First-principles data

We ran r2SCAN+rVV10 on one adsorbed Al atom on an Ru(0001) substrate (unreacted with the surface) (remark: this method missed its lab check) and found that its E_bind vs. free atom (> 0 if bound) is 4.50 eV.
We ran rev-vdW-DF2 on a lone tungsten adatom on monolayer MoS2 (unreacted with the surface) (remark: the same calculation in r2SCAN+rVV10 missed its lab check; rests on an intact structure that is metastable against reacting with the surface) and found that its E_bind vs. free atom (> 0 if bound) is 2.30 eV.
We ran DFT-PBEsol on a lone rhenium adatom on monolayer WSe2 (unreacted with the surface) (remark: the same calculation in r2SCAN+rVV10 missed its lab check; rests on an intact structure that is metastable against reacting with the surface) and found that its E_bind vs. free atom (> 0 if bound) is 1.51 eV.
We ran rev-vdW-DF2 on a single W adatom on Si0.5Ge0.5(100)-(2×1), with one H on each dimer atom (surface reaction allowed) (remark: the same calculation in r2SCAN+rVV10 missed its lab check; it reacts with the surface, and a lower structure may well be missing) and found that its E_bind vs. free atom (> 0 if bound) is 4.97 eV.